Simulation summary

Calculations on Ta2TiC3 [P-3m1] (-1.2% uniaxial strain along [0001]) with DFT-PBE yield a DOS near E_F (about ±0.2 eV) of 0.312 states/eV per atom, an energy relative to the unstrained structure of 2.312 meV atom⁻¹ and an axial stress under uniaxial loading (tensile positive) of -5.490 GPa.
With DFT (LDA), we obtain for Heusler MnNi2Ge (at 10 GPa) a DOS near E_F (about ±0.2 eV) of 0.665 states/eV per atom, a mean Fermi speed of 3.849 10⁵ m/s, a spin polarization ratio near the Fermi energy of -26.05 % and a highest spin magnetic moment among all atomic sites of 2.978 μ_B.
Calculations on tetragonal ScFe5Sn2C2 [I4/mmm] with DFT-r2SCAN (remark: not the ground state) yield a DOS near E_F (about ±0.2 eV) of 0.650 states/eV per atom, a spin polarization ratio near the Fermi energy of -45.31 % and a highest spin magnetic moment among all atomic sites of 2.504 μ_B.
Calculations on CuPt-ordered GaSb0.5As0.5 with SCAN (remark: doubtful) yield a DOS near E_F (about ±0.2 eV) of 0.017 states/eV per atom.
Calculations on tetragonal La2TiBiO6 [P4/mmm] with revPBE (remark: doubtful) yield a DOS near E_F (about ±0.2 eV) of 0.494 states/eV per atom.
Calculations on hexagonal ordered Au2Ge1.5Si1.5 [P-6m2] (on the lattice of Pt4Ge3Si3) with DFT-PBE yield a DOS near E_F (about ±0.2 eV) of 0.371 states/eV per atom.
With DFT-PBE, we obtain for tetragonal ordered Al0.5Ga0.5 [P4/mmm] (at 4 GPa) (remark: doubtful) a DOS near E_F (about ±0.2 eV) of 0.368 states/eV per atom.
With WC, we obtain for a two-dimensional crystal of Hf2ZrTaSe8 (+0.5% uniaxial strain in its plane, at right angles to a shortest lattice vector) a DOS near E_F (about ±0.2 eV) of 0.309 states/eV per atom.
Calculations on tetragonal LaFePS [P4/nmm] with DFT-r2SCAN yield a DOS near E_F (about ±0.2 eV) of 0.497 states/eV per atom.
With PBE+D3(BJ), we obtain for AgInBi [Imm2] (+2% uniaxial strain along [010]) a DOS near E_F (about ±0.2 eV) of 0.425 states/eV per atom, a mean Fermi speed of 9.334 10⁵ m/s and an axial stress under uniaxial loading (tensile positive) of 0.548 GPa.
With DFT-PBEsol, we obtain for rhombohedral ordered CdSe0.5Te0.5 [R-3m] a DOS near E_F (about ±0.2 eV) of 0.310 states/eV per atom and a mean Fermi speed of 4.968 10⁵ m/s.
Calculations on CeLaZn4 [Imm2] (-0.75% biaxial strain in the (001) plane) with DFT-PBEsol (remark: doubtful) yield a DOS near E_F (about ±0.2 eV) of 1.528 states/eV per atom and a spin polarization ratio near the Fermi energy of 28.52 %.